Computed values

Within r²SCAN+rVV10, the reaction SiHCl3(g) → SiCl3* + H* (dissociative adsorption) at two bonded surface atoms (bare Ge and bare Ge) on otherwise H-passivated Ge(110) surface (surface supercell of 1.36 nm²) is found to have a new Si-Ge bond length in the product of 2.42 Å and a new H-Ge bond length in the product of 1.54 Å.

A Cl atom (bonded to 3 Ru of the surface) of reacted SiMeCl3 (split into CH3Cl2Si (on Ru) and Cl (on Ru)) on bare Ru(0001) surface (surface concentration Γ = 0.99 nm⁻²) was studied in r²SCAN ΔSCF on r²SCAN+rVV10 geometries (remark: its lab check passed, but had no case like this; other products may be lower), where its BE(Cl 2p3/2) relative to the Fermi edge with single-line experimental calibration equals 198.86 eV.